[PET-OMAD-S (machine-learned potential)] AgInSSe [Cc]: compression modulus = 53 GPa
[r²SCAN] Ba3SiO [Imma], at 6 GPa (remark: without LO-TO splitting): highest-frequency Γ mode without LO–TO splitting = 367 cm^-1
[HSE06] In3YSb2Se6 [Cm]: mean distance between the selenium site and the 6 closest atoms = 3.145 Å
[HSE06] LaZnCu4 [F-43m], on the lattice of LaAuCu4: calculated bandgap energy = 0.00 eV
[PBEsol] L10 MnPd [P4/mmm], -2.25% uniaxial strain along [110], other dimensions held: total magnetic moment per atom = 0.00 Bohr magnetons per atom
[HLE17] InGaAl3N5 [R3m]: calculated bandgap energy = 1.47 eV
[r²SCAN] MgCuP [P4/nmm] (remark: without LO-TO splitting): highest-frequency Γ mode without LO–TO splitting = 346 cm^-1
[PBEsol] YSc2In3S6 [C2/m]: isotropic aggregate V_S = 2.595 km/s, θ_D from the mean sound velocity = 304.1 K